Calculated properties

Crystal  Space group  Case  Method  Remark  Result
BaPt2Al2  P4/nmm  (100) surface plane, 11.1 Å film  HSE03+SOC  -  calculated band gap 0.00 eV
Mo10Si5P  C2  neutral Si vacancy (V_Si) (next to 10 Mo), 32-atom cell  PBEsol  -  density of states within about 0.4 eV of the Fermi level 0.664 states/eV per atom
Cs4RbCuSb2  R-3m  (10-10) surface, 9.1 Å film  PET-OMAD-S (machine-learned potential)  -  surface energy 0.21 J/m2
Cd6SSeTe4  Cm  neutral Cd vacancy (V_Cd) (site 5 of 6), 24-atom cell, from the pure elements  r²SCAN  -  formation energy 3.41 eV
Ru2CoNi2Al5  P4mm  -  r²SCAN  -  volume 12.3 Å³/atom
MnFe2CoNi6  P21/m  -  HSE06  doubtful: it includes the strain energy of another functional's geometry  energy of mixing from MnFe3Ni6 and MnCo3Ni6 in the P21/m structure -45.13 meV/atom
wurtzite-stannite MgCu2SiS4  -  As substitutional on Si (As_Si), 1 in 4  mBJ  -  net spin moment of the cell 1 μB; largest spin moment on one atom 0.152 μB
RbBrF2  R-3m  (11-20) surface plane, 4.6 Å film  HSE06  -  ionization potential 7.46 eV
YSc4AlN6  P3m1  neutral Y vacancy (V_Y), 48-atom cell  r²SCAN+D3(BJ)-ATM  doubtful: the moment doesn't fit the electron count, so bands are partly filled on this k-mesh  net spin moment of the cell 1.806 μB; largest spin moment on one atom 0.224 μB
Y2TaNbN4O2  Pm  -  r²SCAN  -  volume 13.0 Å³/atom
Pt4CoNi3Ga4  P-1  -  HSE06  -  magnetic moment 0.32 μB/atom
Zr2In9  P-3  neutral In vacancy (V_In) (10-fold site), 33-atom cell, In-rich  HSE06  doubtful: it includes the strain energy of another functional's geometry  formation energy 0.23 eV
FePd4CoPt3  Cm  -  MACE-MPA-0 (machine-learned potential)  -  shear modulus (Hill average) 71.57 GPa; Young's modulus (Hill average) 191.4 GPa; highest zone-centre vibration of the computed cell 204.1 cm⁻¹; energy of mixing from FePd4Pt4 and FePd4Co4 in the C2/m structure -6.411 meV/atom; Poisson's ratio (Hill average) 0.337; longitudinal speed of sound in a polycrystal 4.553 km/s
Zr5Te4  I4/m  Cl substituting for Te, 1 in 12  r²SCAN  -  density of states within about 0.4 eV of the Fermi level 0.601 states/eV per atom
Sc2Mn2CSi2  I4/mmm  (100) surface, 9.4 Å film  r²SCAN+rVV10  -  density of states within about 0.2 eV of the Fermi level 0.637 states/eV per atom; spin polarisation near the Fermi level -2.55 %; largest spin moment on one atom 2.935 μB
FeNi2S4  I41/amd  -  AM05  -  density of states within about 0.4 eV of the Fermi level 0.546 states/eV per atom
Sc3Pd2  R-3  neutral Sc vacancy (5-fold site), 30-atom cell  r²SCAN  -  density of states within about 0.4 eV of the Fermi level 0.975 states/eV per atom
triclinic disilver dimolybdate  -  W substitutional on Mo (W_Mo) (4-fold site), 1 in 8  HSE06  doubtful: this method may have relaxed the cell to another structure than the given one  lattice constant a 6.033 Å; lattice constant b 7.651 Å; lattice constant c 7.714 Å
ordered CaAuP0.5Sb0.5  P3m1  -  r²SCAN  -  lattice constant a 4.475 Å; lattice constant c 8.051 Å
Fe4CoPt3  I4/mmm  (100) surface plane, 3.8 Å film  PBEsol  -  work function 5.01 eV
CoPtNi6  P-6m2  neutral interstitial H (H_i), 24-atom cell, from the pure elements  HSE06  doubtful: it includes the strain energy of another functional's geometry  formation energy -0.44 eV
Cs3RbTl2Cl10  Pmm2  -  r²SCAN  -  formation energy -1.61 eV/atom
V2ZnN  P63/mmc  -  PET-MAD-S 1.6 (machine-learned potential)  -  elastic constant C44 104.2 GPa; Poisson's ratio (Hill average) 0.257; longitudinal speed of sound in a polycrystal 6.341 km/s; transverse speed of sound in a polycrystal 3.624 km/s; elastic Debye temperature 531.1 K
ordered Cd0.2Zn0.8S  Imm2  -  PET-OMAD-S (machine-learned potential)  -  bulk modulus 72 GPa